Simulation summary

According to r2SCAN, MnCo [Pm-3m, #221] has a shear modulus of 119 GPa, a Young's modulus of 300 GPa, a Poisson ratio of 0.26, a density of 8.25 g/cm³, a hydrostatic bulk modulus of 206 GPa and a universal anisotropy index of 0.28.
According to r2SCAN, Mg6RhBi2 [P-62m] has a volume of 22.8 Å³/atom.
At the r2SCAN+rVV10 level, the 121Sb Mössbauer spectrum of ordered InSb0.5As0.5 [P-4m2, #115] shows an isomer shift against InSb (Sb) of 0.59 mm/s, a quadrupole coupling (Sb) of -1.71 mm/s, a field gradient Vzz (Sb) of 3.89 ×10²¹ V/m² and a field gradient's asymmetry (Sb) of 0.00.
According to r2SCAN+U+rVV10, Cs3Fe2I8 [C2/m, #12] has a volume of 45.9 Å³/atom.
According to r2SCAN, Y5MgRh6 [Immm, #71] has a states at the Fermi level per eV per atom of its element (Y 4d) of 0.28 and a states at the Fermi level per eV per atom of its element (Rh 4d) of 0.22.
At the r2SCAN level, Pr2CrO6 [C2/c] (remark: 4f levels left out) shows an energy above hull of 0.0 meV/atom and a density of 5.73 g/cm³.
At the r2SCAN+U level, distorted infinite-layer CaFeO2 shows an electron mass (in the ab plane) of 0.73 m_e and an electron mass (along c) of 0.37 m_e.
According to r2SCAN+rVV10, ordered Bi2Se2.5S0.5 [C2/m, #12] has an electrons per atom (filled shells, Bi 6s) of 2.0, a band centre from the valence band top (filled shells, Bi 6s) of -10.40 eV, an electrons per atom (filled shells, Bi 6p) of 2.3, an electrons per atom (filled shells, Se 4p) of 4.5, a band centre from the valence band top (filled shells, Se 4p) of -2.04 eV and an electrons per atom (filled shells, S 3p) of 4.7.
According to r2SCAN, CoRh2Al3 [P4/mmm, #123] has a site moments (Co) of 0.70 μB.
According to HSE06, Li2SrRu2O7 [I4/mmm, #139] has a computed band gap of 1.83 eV.
According to r2SCAN+rVV10 shifted to the HSE06 gap, CsSrCuBr4 [P2_1/m, #11] has a refractive index at 589 nm (along b) of 1.82, a refractive index at 589 nm (at 39° from a) of 1.84 and a refractive index at 589 nm (at 17° from c) of 1.86.
At the r2SCAN level, PaOS [P4/nmm, #129] shows an electron mass (in the ab plane) of 4.4 m_e and an electron mass (along c) of 9.1 m_e.